Simulation summary

compound, symmetry, system, method, volume [Å³/atom]
La2YAl3O9, Cmmm, +3.6% biaxial strain in the (001) plane, DFT (PBE), 11.3